First-principles data

When SnPb₄HgSe₆ [C2, No. 5] is calculated with BEEF-vdW (remark: doubtful: it includes the strain energy of another functional's geometry), the mixing energy relative to Sn₅HgSe₆ and Pb₅HgSe₆ in the C2/m structure is -0.410 meV per atom.

We ran N12 on Na2TiTeO6 [R-3] (remark: doubtful: it includes the strain energy of another functional's geometry) and found that its E_form is -1.89 eV per atom.

We ran DFT-LDA on a H_O center (4-fold site) in bridgmanite (magnesium metasilicate) [Pnma, No. 62] (1 out of 24) and found that its total magnetic moment per cell is 0.999 Bohr magnetons and its largest single-site spin moment (m_max) is 0.158 Bohr magnetons.

When an Ag_Ti center (site 1 of 2) in D024 TiPt₃ [P6₃/mmc, No. 194] (1 out of 8) is calculated with BEEF-vdW (remark: doubtful: it includes the strain energy of another functional's geometry), the energy of substitution is 3.78 eV.

We ran r2SCAN-L on ordered Sn₀.₀₆₂₅Si₀.₄₃₇₅Ge₀.₅ [P3m1, No. 156] and found that its E_form is 0.06 eV per atom.

When a Snᵢ (q = 0) center in SnSi₈C [P1, No. 1] (30-atom supercell, elemental reference states) is calculated with r2SCAN meta-GGA, the energy of formation is 2.40 eV.

We ran DD-RSH-CAM on a Pt_Ti center in karrooite (magnesium dititanate) (1 out of 12) and found that its theoretical width of the largest electronic gap close to EF is 5.311 eV and its theoretical HOMO-LUMO gap is 5.311 eV. When undoped MgTi2O5 (Cmcm) is measured, the band gap is 3.6 eV (298 K).

We ran PET-OMAD-S (machine-learned potential) on La₅RuTe₄ [I4/m, No. 87] (remark: without LO-TO splitting) and found that its highest Γ-point phonon frequency is 144 1/cm.

When cuprite (dicopper oxide) is calculated with r2SCAN+D4 (remark: doubtful: it includes the strain energy of another functional's geometry), the E_form is -0.48 eV per atom. When it is measured, the formation enthalpy is -166.7 kJ/mol (cubic, 298 K).

When the (101̄1) surface of AlB2-type hafnium diboride [P6/mmm, No. 191] (10.6 Å thick layer) is calculated with HSE03, the electron work function is 4.29 eV. Experimentally, HfB2 (P6/mmm) has a work function of 3.85 eV.

When Au9CuAg2 [Cmmm] is calculated with EAM (force field), the atomic volume is 16.5 Å^3/atom.

We ran r2SCAN meta-GGA on the (010) surface of Zr₄BTe₄ [C2/m, No. 12] (7.5 Å thick layer) and found that its density of electronic states g(E) within roughly 0.2 eV on either side of the Fermi level is 0.325 states/eV per atom.

We ran HSE06 hybrid DFT on the (110) surface of ordered Mg₀.₅Zn₀.₅Zr₂ [P4/mmm, No. 123] (6.6 Å thick layer) and found that its electron work function is 3.75 eV.

We ran LDA (VWN) on the (100) surface of EuCu₂Si₂ [I4/mmm, No. 139] (4.0 Å thick layer) (remark: doubtful: it includes the strain energy of another functional's geometry) and found that its γ_surf is 1.60 J/m2.

We ran HSE06 hybrid DFT on the (100) surface of CaHOF [Pmn2₁, No. 31] (10.6 Å thick layer) and found that its height difference between the highest and lowest nuclei in the film is 9.359 Å and its shortest nearest-neighbor distance is 0.963 Å.

We ran DFT (PBEsol) on a Fe_Co center in L12 TiCo₃ [Pm3̄m, No. 221] (1 out of 24) and found that its energy of substitution is 0.24 eV.

When YZr₅In₆ [Immm, No. 71] is calculated with HSE06 hybrid DFT (remark: doubtful: it includes the strain energy of another functional's geometry), the E_form is -0.41 eV per atom.

When a Se_B center in Sc₂Rh₅ZnB₂ [P4/mbm, No. 127] (1 out of 8) is calculated with HSE06 hybrid DFT, the energy of substitution is 1.64 eV.

When the (100) surface of WPtNi [I4mm, No. 107] (6.8 Å thick layer) is calculated with vdW-DF-cx, the magnetization M is 0.08 μB per atom.

We ran LAK on the (110) surface of B3 lithium chloride (11.5 Å thick layer) and found that its CBM depth below vacuum is 1.47 eV.

We ran vdW-DF3-opt1 on a Hf_Ti (q = 0) center in Hf₅ZrTi₂N₄ [P1, No. 1] (36-atom supercell, elemental reference states) (remark: doubtful: it includes the strain energy of another functional's geometry) and found that its energy of formation is 0.07 eV.

We ran SevenNet-l3i5 (machine-learned potential) on a Ti_Zr center in CaZrCu₂ [P4/mmm, No. 123] (1 out of 8) and found that its energy of substitution is 0.16 eV.

When a (112̄0) slab of NiSn (thickness ~14 Å, Ge replacing the outermost Sn atoms) is calculated with DFT-LDA, the electron work function is 4.54 eV.

When a Ge_Li center (site 1 of 3) in Li₇TaO₆ [R3, No. 146] (1 out of 14) is calculated with r2SCAN meta-GGA, the unit cell dimension a is 5.612 Å, the c-axis length is 14.88 Å, the ⟨d⟩ from the doped site to its 3 NNs is 1.975 Å and the change in average atomic volume is 5.862 %.

We ran HSE06 hybrid DFT on the (010) surface of MgCd₂Se₃ [Imm2, No. 44] (12.8 Å thick layer) and found that its theoretical electronic band gap is 2.52 eV.

When the (10-10) surface of Y3FeAl3Sn2 [P-62m] (12.4 Å film) is calculated with mBEEF, the density of electronic states g(E) within roughly 0.2 eV on either side of the Fermi level is 0.496 states/eV per atom.

We ran DFT (PBEsol) on Ga substituting for In in La2InGe2 [P4/mbm] (1 in 6) and found that its density of electronic states g(E) within roughly 0.4 eV on either side of the Fermi level is 0.472 states/eV per atom.

We ran HISS on the (110) surface of K₂Pd₂CoS₄ [Fmmm, No. 69] (7.9 Å thick layer) and found that its largest single-site spin moment (m_max) is 2.034 Bohr magnetons.

When IrPdSi₂ [Pmc2₁, No. 26] is calculated with MACE-MPA-0 (machine-learned potential), the shear modulus (VRH average) is 73.83 GPa, the VRH Young's modulus is 193.5 GPa, the isotropic Poisson ratio (VRH) is 0.310, the polycrystalline longitudinal sound velocity is 5.176 km/s, the polycrystalline transverse sound velocity is 2.715 km/s and the Debye temperature from elastic constants is 369.0 K.

When a 2D slab of germanium(II) oxide [Pmn2₁, No. 31] (4 monolayers) is calculated with rVV10, the ionization energy is 5.06 eV.

We ran r2SCAN+SOC on the (100) surface of AuAg4In [C2/m] (13.0 Å film) and found that its density of electronic states g(E) within roughly 0.2 eV on either side of the Fermi level is 0.267 states/eV per atom.

When Sc₄SbAs₃O₁₂ [R3m, No. 160] is calculated with HSE06 hybrid DFT, the atomic volume is 14.6 Å^3/atom.